cyclo-CH(CH2CH3)CH2CH2CH2CH2CH2_ads at the Ru(10-11) surface by detailed balance with unit sticking on rev-vdW-DF2 (remark: this method missed its lab check on binding energies) -> lg(k_des/s⁻¹) at T = 200 °C 6.2, lg(k_des/s⁻¹) at T = 300 °C 8.0, lg(k_des/s⁻¹) at T = 400 °C 9.2
Mo(111) with adsorbed MoOBr by detailed balance with unit sticking on rev-vdW-DF2 (remark: this method missed its lab check on binding energies) -> lg(k_des/s⁻¹) at T = 200 °C -55.2, lg(k_des/s⁻¹) at T = 300 °C -42.3, lg(k_des/s⁻¹) at T = 400 °C -33.3